Calculated properties

Crystal & Case & Functional & Remark & Quadrupole coupling C_Q of ¹⁷O [MHz] \\
\hline
amorphous InGaZnO4 & O atom (bonded to 3 In and 1 Ga at 1.93 to 2.26 Å), defect-free, quenched sample 8 & LAK on r²SCAN geometries & such values missed their lab check; a learned potential made the glass & -2.07 \\